With r²SCAN, we obtain for a (110)-oriented surface of 3C-aluminum nitride (20.1 Å slab) an ionization potential of 5.8 eV. As measured, AlN (P63mc) has an ionisation energy of 9.5 eV (air-exposed epitaxial film, unchanged after sputter and anneal, synchrotron ARUPS).